Simulation summary

(001) CN$_4$Sc$_5$ surface [I4/m], 6.7 Å thick film / r²SCAN / density of states within about 0.2 eV of the Fermi energy: 0.391 states/eV per atom
(001) MgSe$_3$Y$_2$ surface [I4/mmm], 8.6 Å thick film / r2SCAN+SOC / density of states within about 0.2 eV of the Fermi energy: 0.546 states/eV per atom
(001) C$_4$Hf$_5$N surface [I4/m], 9.2 Å thick film / GGA-PBEsol / density of states within about 0.2 eV of the Fermi energy: 0.156 states/eV per atom
Sc6Zn5Sn, (010) film, about 7 Å thick ({110} on the underlying cubic axes), with Lu for the outermost Sc / HISS+SOC / density of states within about 0.2 eV of the Fermi energy: 0.515 states/eV per atom
(110) AgAuZr$_4$ surface [P4/mmm], 4.6 Å thick film / SG4 / density of states within about 0.2 eV of the Fermi energy: 1.397 states/eV per atom
IrO$_4$Ti, (110) thin film, t$_{film}$ ≈ 9 Å, surface ∥ parent {100}_tet / rev-vdW-DF2 / density of states within about 0.2 eV of the Fermi energy: 0.510 states/eV per atom
(001) HfIn$_2$ surface [I4$_1$/amd], 13.4 Å thick film / WC / density of states within about 0.2 eV of the Fermi energy: 0.424 states/eV per atom
Ta3Mo4, (001) film, about 11 Å thick ({100} on the underlying cubic axes), with Nb for the outermost Mo / r²SCAN / density of states within about 0.2 eV of the Fermi energy: 0.938 states/eV per atom
(11$\bar{2}$0) CNNb$_2$Ta$_2$ surface [P3m1], 9.3 Å thick film / HISS / density of states within about 0.2 eV of the Fermi energy: 0.401 states/eV per atom
La2BiS [R-3m], (11-20) surface, 10.9 Å film / LDA / density of states within about 0.2 eV of the Fermi energy: 0.498 states/eV per atom
Al$_4$CoTi [Amm2] / HSE12 / density of states within about 0.2 eV of the Fermi energy: 0.368 states/eV per atom
(100) CuNiP$_2$Sr surface [I$\bar{4}$m2], 6.0 Å thick film / rMS-RPBEl (remark: doubtful) / density of states within about 0.2 eV of the Fermi energy: 0.503 states/eV per atom
(100) O$_5$RuW surface [Pmma], 9.6 Å thick film / mBEEF / density of states within about 0.2 eV of the Fermi energy: 0.326 states/eV per atom
(100) Ba$_2$PdSr$_3$ surface [Immm], 11.0 Å thick film / HSE / density of states within about 0.2 eV of the Fermi energy: 0.881 states/eV per atom
InSb2Se [R3m], sheet, 3 layers / r²SCAN / density of states within about 0.2 eV of the Fermi energy: 0.370 states/eV per atom
(100) Al$_2$GaV$_5$ surface [I4/mmm], 9.1 Å thick film / GGA-PBEsol / density of states within about 0.2 eV of the Fermi energy: 0.886 states/eV per atom